Computed values

| Crystal | System | Theory | Remark | Intrinsic activation barrier (referenced to the adsorbed reactants) [eV] | Transition state energy ETS referenced to the free reactants [eV] | Reverse activation energy relative to the adsorbed products [eV] |
|---|---|---|---|---|---|---|
| α-cristobalite SiO2(101) with 4.9 single silanols per nm² | etch step (*O)SiCl3 + HF(g) → *OH + SiCl3F(g) (HF breaking the last Si-O back bond; once the site has reacted with 2 HCl), 1.63 nm² cell | HSE06-D3(BJ)//r2SCAN+rVV10 with a CCSD(T) cluster correction | r2SCAN+rVV10 missed its lab check on barriers | 1.84 | 1.26 | 1.47 |